DFT results

PtCo<sub>2</sub>Si<sub>2</sub>, thin film exposing the (100) face, roughly 13 angstroms thick, using the ordered phase's crystallographic axes, outermost cobalt atoms replaced by iridium by DFT (r2SCAN) -> workfunction 4.90 eV
Ti2IrSi2 (P4/mbm), (100) surface, 6.1 Å film by DFT (LDA) -> workfunction 4.49 eV
Ti3Co2Cu (P-3m1), (10-10) surface, 10.9 Å film by DFT-PBEsol -> workfunction 3.89 eV
Ni<sub>2</sub>Ru<sub>2</sub>Mo (I4mm, no. 107), (110) facet, film 5.5 angstroms in thickness by DFT (r2SCAN) -> workfunction 4.72 eV
CaLaS2, (110) film, about 12 Å thick ({100} on the underlying cubic axes) by DFT (r2SCAN) -> workfunction 1.81 eV
MoWNbTa, thin film exposing the (110) face, ca. 9 Å thick, outermost molybdenum exchanged for copper by DFT (r2SCAN) -> workfunction 4.45 eV
W<sub>4</sub>VSi<sub>10</sub> (Fmmm, no. 69), (001) facet, film 11.3 angstroms in thickness by r2SCAN+SOC -> workfunction 4.26 eV
AlCoFe<sub>4</sub> (P4/mmm, no. 123), (101) facet, film 10.7 angstroms in thickness by r2SCAN+rVV10 -> workfunction 4.13 eV
PtCoFe<sub>2</sub>B<sub>2</sub> (Fmm2, no. 42), (110) facet, film 3.7 angstroms in thickness by DFT-PBEsol -> workfunction 4.77 eV
GaAg<sub>2</sub>Ca (R-3m, no. 166), (10-10) facet, film 5.2 angstroms in thickness by DFT (r2SCAN) -> workfunction 3.22 eV
PtNb<sub>4</sub> (Fmmm, no. 69), (100) facet, film 5.2 angstroms in thickness by hybrid DFT (HSE06) -> workfunction 3.88 eV
Ti5WZn2 (I4/mmm), (100) surface, 4.5 Å film by DFT-PBEsol -> workfunction 4.27 eV
Hf2Au3, (110) film, about 7 Å thick, with Hg for the outermost Au by DFT (LDA) -> workfunction 4.48 eV
ZnCu<sub>2</sub>Sr<sub>2</sub> (Immm, no. 71), (100) facet, film 8.5 angstroms in thickness by DFT (r2SCAN) -> workfunction 2.57 eV
Zn<sub>5</sub>Ag<sub>4</sub>, thin film exposing the (100) face, ~8 Å thick ({110} of the parent cubic lattice) by hybrid DFT (HSE06) -> workfunction 4.01 eV
GaIn<sub>5</sub>Y<sub>6</sub> (Cmmm, no. 65), (010) facet, film 15.6 angstroms in thickness by DFT (LDA) -> workfunction 4.04 eV
AlNiPt<sub>2</sub>Co<sub>2</sub> (P4mm, no. 99), (110) facet, film 7.6 angstroms in thickness by DFT (r2SCAN) -> workfunction 4.90 eV
SnHgYb (P6<sub>3</sub>mc, no. 186), (11-20) facet, film 9.6 angstroms in thickness by HSEsol (remark: doubtful: the cells may differ in a second way, such as a distortion that only some of them made, so their differences needn't come from the stated change) -> workfunction 4.13 eV
molybdenum disilicide (Pnma, no. 62), (001) facet, film 16.7 angstroms in thickness by hybrid DFT (HSE06) -> workfunction 3.67 eV; vs lab value: MoSi2 (I4/mmm): work function 4.73 eV
VS (P-6m2), (11-20) surface, 6.2 Å film by DFT-PBEsol -> workfunction 4.05 eV
BiSn<sub>2</sub>Sr<sub>2</sub> (Cmmm, no. 65), (110) facet, film 8.7 angstroms in thickness by hybrid DFT (HSE06) -> workfunction 3.32 eV
HfSc<sub>2</sub>Ge<sub>2</sub> (P4/mbm, no. 127), (100) facet, film 14.2 angstroms in thickness by DFT (r2SCAN) -> workfunction 3.57 eV
ZnAg<sub>4</sub> (C2/m, no. 12), (110) facet, film 10.2 angstroms in thickness by AM05 -> workfunction 3.84 eV
Zr<sub>5</sub>Mg<sub>4</sub> (I4/mmm, no. 139), (100) facet, film 14.1 angstroms in thickness by DFT-PBEsol -> workfunction 3.39 eV
Ir6CoGa5 (Immm), (001) surface, 6.4 Å film by hybrid DFT (HSE06) (remark: doubtful) -> workfunction 4.96 eV
Au<sub>5</sub>Y<sub>3</sub> (P-62m, no. 189), (10-10) facet, film 6.3 angstroms in thickness by hybrid DFT (HSE06) -> workfunction 3.52 eV
Y2CuGa (Fm-3m), (110) surface, 12.3 Å film by mBEEF -> workfunction 3.60 eV
Au<sub>2</sub>YMg (P6<sub>3</sub>/mmc, no. 194), (10-10) facet, film 4.0 angstroms in thickness by DFT (LDA) -> workfunction 3.43 eV
Cr<sub>3</sub>Si<sub>4</sub> (I4/mmm, no. 139), (110) facet, film 8.5 angstroms in thickness by DFT-PBEsol -> workfunction 4.55 eV
Cu<sub>5</sub>Ag (P4/mmm, no. 123), (110) facet, film 3.7 angstroms in thickness by r2SCAN+SOC -> workfunction 4.68 eV
AlAg<sub>5</sub> (P-62m, no. 189), (10-10) facet, film 8.6 angstroms in thickness by DFT (r2SCAN) -> workfunction 4.25 eV
ZnRu<sub>2</sub>V (Fm-3m, no. 225), (110) facet, film 4.2 angstroms in thickness by SOGGA -> workfunction 4.78 eV